Simulation summary

compound & space group & system & method & remark & result & measured \\
\hline
Cd4MgSTe4 & P1 & - & HSE06 & - & lattice constant a 4.533 Å; lattice constant b 7.836 Å; lattice constant c 10.08 Å; density 5.166 g/cm³; mean distance to the nearest neighbour 2.701 Å; mean distance from S to its 4 nearest neighbours 2.574 Å & - \\
Hf$_{4}$InSn & P4/mcc, tetragonal & Zr$_{\mathrm{Hf}}$ center, 1/16 substitution & r2SCAN & - & lattice constant a 6.931 Å; lattice constant c 5.554 Å; mean distance from the doped site to its 5 nearest neighbours 2.968 Å; change in volume per atom 0.250 % & - \\
Al$_{4}$CuRu$_{3}$ & P4/mmm, tetragonal & Zn$_{\mathrm{Al}}$ center, 25% Zn substitution & LDA & - & density of states within about 0.4 eV of the Fermi level 0.596 states/eV per atom & - \\
P$_{2}$Se$_{4}$Zr$_{5}$ & C2/m, monoclinic & Hf$_{\mathrm{Zr}}$ center (site 1 of 3), 1/15 substitution & rVV10 & - & substitution energy 0.57 eV & - \\
BiCoS$_{2}$ & C2/m, monoclinic & - & r2SCAN & - & density of states within about 0.4 eV of the Fermi level 0.188 states/eV per atom; shear modulus (Hill average) 30.73 GPa; Young's modulus (Hill average) 83.10 GPa; Poisson's ratio (Hill average) 0.352; longitudinal speed of sound in a polycrystal 4.401 km/s; transverse speed of sound in a polycrystal 2.102 km/s & - \\
Ti6CN2 & P42/mnm & (001) surface, 9.1 Å film & HSE06 & - & computed band gap 0.00 eV & - \\
AuLaSiZn$_{2}$ & C2, monoclinic & Al$_{\mathrm{Si}}$ center, 1/5 substitution & HSE06 & - & density of states within about 0.4 eV of the Fermi level 0.316 states/eV per atom & - \\
BaISbSr(11$\bar{2}$0) slab & R3m, rhombohedral & t$_{film}$ = 4.9 Å & HSE06 & - & mean distance to the nearest neighbour 3.219 Å; distance between the film's outermost nuclei 2.493 Å; shortest distance between two atoms 3.155 Å & - \\
PdRh$_{2}$Sn(100) slab & I4/mmm, tetragonal & t$_{film}$ = 6.1 Å & r²SCAN+rVV10 & - & density of states within about 0.2 eV of the Fermi level 1.228 states/eV per atom & - \\
Mn2FeCo & R3m & - & PBEsol & - & magnetic moment 0.25 μB per atom & - \\
palmierite-type Ba$_{3}$Nb$_{2}$O$_{8}$ & R$\bar{3}$m, rhombohedral & Y$_{\mathrm{Nb}}$ center, 1/4 substitution & PET-OMat-S (machine-learned potential) & - & substitution energy 4.56 eV & - \\
TeZn(110) slab & F$\bar{4}$3m, cubic & t$_{film}$ = 12.8 Å & LDA & - & surface energy 0.42 J/m² & surface energy = 0.56 J/m² ((110) face, fracture energy, fracture experiments) \\
Hf$_{5}$Te$_{4}$ & I4/m, tetragonal & Sc$_{\mathrm{Hf}}$ center (13-fold site), 1/15 substitution & optB88-vdW & - & density of states within about 0.4 eV of the Fermi level 0.622 states/eV per atom & - \\
GeNi$_{3}$Si$_{2}$Ti$_{3}$(10$\bar{1}$0) slab & P$\bar{6}$2m, hexagonal & t$_{film}$ = 5.3 Å & PBEsol & - & work function 3.67 eV & - \\
Mg2InBi & Pmmn & - & r2SCAN & doubtful & density of states within about 0.2 eV of the Fermi level 0.393 states/eV per atom & - \\
Cr$_{2}$TaW & P4/mmm, tetragonal & neutral Vac$_{\mathrm{Ta}}$ center, supercell size: 32 atoms & r2SCAN & - & density of states within about 0.4 eV of the Fermi level 0.795 states/eV per atom & - \\
CuIn$_{2}$Ni$_{2}$ & P3m1, trigonal & - & HSE06 & - & density of states within about 0.2 eV of the Fermi level 0.424 states/eV per atom & - \\
Al$_{4}$PtSi & R$\bar{3}$m, rhombohedral & neutral Si$_{\mathrm{i}}$ center, 24-atom cell, μ$_{i}$ = μ$_{i}$(pure element) & MACE-MPA-0 (machine-learned potential) & - & formation energy 1.67 eV & - \\
Cr$_{2}$O$_{6}$Te & - & (001) thin film, around 9 angstroms thick, outermost oxygen swapped out for sulfur & r2SCAN & - & largest spin moment on one atom 2.865 μB & - \\
Ni$_{3}$O$_{4}$ & Cmmm, orthorhombic & - & LDA & not the ground state; doubtful & density of states within about 0.4 eV of the Fermi level 0.786 states/eV per atom & - \\
N$_{3}$SiTi$_{4}$ & P6$_{3}$/mmc, hexagonal & - & SOGGA & - & elastic constant C33 420.7 GPa; elastic constant C44 186.8 GPa; Poisson's ratio (Hill average) 0.235 & - \\
Hf6Sb2As & P-62m & (10-10) surface, 6.5 Å film & PBEsol & - & work function 3.90 eV & - \\
AgMg$_{6}$Pt$_{5}$ & P2/m, monoclinic & - & r2SCAN & - & density of states within about 0.4 eV of the Fermi level 0.236 states/eV per atom & - \\
bct Sn & I4/mmm & (101) surface, 10.3 Å film & r2SCAN & - & surface energy 0.35 J/m² & Sn (I41/amd): mean surface energy = 0.673 J/m² (at melting point, in vacuum, zero creep) \\
IrPd$_{3}$Pt$_{4}$(100) slab & I4/mmm, tetragonal & t$_{film}$ = 3.9 Å & HSE06 & - & work function 5.47 eV & - \\
AgAlSc$_{4}$Zn$_{2}$(10$\bar{1}$0) slab & R$\bar{3}$m, rhombohedral & t$_{film}$ = 4.1 Å & HSE06 & - & computed band gap 0.00 eV & - \\
As$_{5}$Ga$_{2}$In$_{4}$P & Pm, monoclinic & neutral Vac$_{\mathrm{As}}$ center (site 3 of 5), supercell size: 24 atoms & rev-vdW-DF2 & - & computed gap between filled and empty levels 0.000 eV & - \\
GeHfPt & P31m, trigonal & neutral H$_{\mathrm{i}}$ center, 27-atom cell, μ$_{i}$ = μ$_{i}$(pure element) & PET-OMat-S (machine-learned potential) & - & formation energy 0.40 eV & - \\
IrNi$_{2}$PdSi$_{2}$ & P4mm, tetragonal & neutral Pd$_{\mathrm{Si}}$ center (next to 1 Ir, 4 Ni and 4 Pd), 24-atom cell, μ$_{i}$ = μ$_{i}$(pure element) & r2SCAN & - & formation energy 3.75 eV & - \\
TiMo2NbC4 & C2/m & (010) surface, 4.6 Å film & r2SCAN & - & computed band gap 0.00 eV & - \\
O$_{5}$TiV$_{2}$(010) slab & Cmcm, orthorhombic & t$_{film}$ = 9.6 Å & HSE06 & - & surface energy 1.06 J/m² & - \\
h-GaTe & - & Fe$_{\mathrm{Te}}$ center, 1/16 substitution & r²SCAN+rVV10 & doubtful: the moment doesn't fit the electron count, so bands are partly filled on this k-mesh & net spin moment of the cell 3.626 μB; largest spin moment on one atom 3.332 μB & - \\